vicinal Rh(211) surface covered by a layer of atomic H, 9.9 hydrogen atoms per square nanometer by r2SCAN+rVV10 on rescaled rev-vdW-DF2 geometries (remark: the same calculation in rev-vdW-DF2 missed its lab check on pure metals; the slab may have a lower magnetic state) -> mean adsorption energy per H atom (H taken from gaseous ½ H2, negative if exothermic) -0.61 eV
corundum (Al2O3), Mn_i diffusion, path: the lowest for long-range travel within one plane, charge +1 by DFT (PBEsol) (remark: a change of spin could lower the barrier; a rival form or path lies close; the supercell may bias an open shell's anisotropy; not checked against measurements) -> lowest principal value of the saddle's elastic dipole less the ground state's orientation average (positive if it expands the crystal) 6.3 eV, middle principal value of the saddle's elastic dipole less the ground state's orientation average (positive if it expands the crystal) 14.8 eV, highest principal value of the saddle's elastic dipole less the ground state's orientation average (positive if it expands the crystal) 19.4 eV
phosphorus interstitial in amorphous Ta4N, optimized from starting points in the largest free-volume pockets, avg. over sites by PBEsol on r2SCAN geometries (remark: not checked against measurements; a learned potential made the glass) -> solution energy (against bulk P) -2.58 eV
polar orthorhombic (Pca21) HfO2 with Gd on 6.25% of the cation sites and compensating vacancies on 1.56% of the O sites, +2% biaxially strained (001) film, disorder represented by a single Hf30Gd2O63 SQS, concerted polarization flip via Pbcm as the oxygens pass between cations from one side of their plane to the other by r2SCAN+rVV10 (remark: this method missed its lab check; real films switch at far lower fields) -> intrinsic coercive field from the path's steepest slope (forward) 17.3 MV/cm, intrinsic coercive field from the path's steepest slope (backward) 16.9 MV/cm